Simulation summary

oxygen vacancy with added NH near the interface of amorphous HfO2 on monolayer WS2, distance from interface 1 into the amorphous HfO2: 1.1 Å
functional: TASK
remark: one site in one model; shallow levels aren't counted; the passivant doesn't stay bonded at the defect
stable charge with the Fermi level at the VBM of monolayer WS2: 2 e
stable charge with the Fermi level at the CBM of monolayer WS2: 0.00 e